| Crystal | Symmetry | System | Method | Remark | Result |
|---|---|---|---|---|---|
| ZrMnPt2 | P4/mmm | neutral Mn vacancy, 32-atom cell | r2SCAN+rVV10 | - | DOS within ~0.4 eV of EF 0.530 states/eV per atom; spin polarisation near the Fermi level -54.80 %; net spin magnetization integrated over the cell 21.38 μB; largest atomic spin magnetic moment 3.966 μB |
| TiNb2N3 | P-6m2 | - | LDA | doubtful: it includes the strain energy of another functional's geometry | formation energy per atom -1.7 eV atom⁻¹ |
| lanthanum antimonide LaSb₂ | P4/nmm | (100) surface plane, 4.5-Å-thick slab | PBEsol | doubtful | DOS within ~0.2 eV of EF 0.468 states/eV per atom |
| zirconium cobalt germanide ZrCo₄Ge₆ | I4̄2m | - | SevenNet-l3i5 (machine-learned potential) | - | bulk elastic modulus 121 GPa |
| lanthanum aluminum antimonide La₆AlSb₂ | P6̄2m | (101̄0) surface plane, 7.3-Å-thick slab | HSE12 | doubtful: it includes the strain energy of another functional's geometry | γ_surf 0.8 J/m^2 |
| Sr2Si3 | Cmcm | - | HSE12s | - | DOS within ~0.4 eV of EF 0.395 states/eV per atom |
| zirconium tungsten molybdenum sulfide ZrWMoS₆ | - | sheet | HSE06 | - | conduction band minimum below the vacuum level 5.8 eV |
| barium scandium niobium oxide Ba₃ScNb₂O₉ | P3̄m1 | neutral V_Nb, 30-atom host supercell, chemical potentials taken from the elemental phases | HSE06 | doubtful: it includes the strain energy of another functional's geometry | defect formation enthalpy ΔHf 13.8 eV |
| S₄Se₂TiZr₂ | Cm | sheet, layer count 1 | r2SCAN+D3(BJ) | doubtful | effective mass of electrons 0.54 m₀ |
| lutetium palladium silicide LuPd₂Si₂ | I4/mmm | neutral V_Si, 25-atom host supercell, chemical potentials taken from the elemental phases | OFR2 | doubtful: it includes the strain energy of another functional's geometry | defect formation enthalpy ΔHf 2.1 eV |
| lithium chromium selenide LiCrSe₂ | R3̄m | (112̄0) surface plane, 11.0-Å-thick slab | HISS | - | total magnetic moment per atom 0.8 μB per atom |
| titanium chloride TiCl₂ | R3m | sheet, 2-layer slab | LDA | - | effective mass of electrons 1.46 m₀ |
| magnesium silver gallium selenide Mg₂AgGaSe₄ | I4̄2m | (100) surface plane, 11.9-Å-thick slab | r2SCAN | - | conduction band minimum below the vacuum level 4.7 eV |
| zinc cadmium mercury oxide ZnCd₃Hg₂O₆ | Cm | - | PBEsol | - | formation energy per atom -0.9 eV atom⁻¹ |
| Zr-Ag compound Zr₄Ag | I4/mmm | neutral Cᵢ, Zr-rich limit, 25-atom supercell | PBEsol | - | defect formation enthalpy ΔHf -1.3 eV |
| calcium bismuth oxide CaBi₂O₆ | P3̄1m | neutral V_Bi, 27-atom host supercell, chemical potentials taken from the elemental phases | SevenNet-0+D3(BJ) (machine-learned potential) | - | defect formation enthalpy ΔHf 6.5 eV |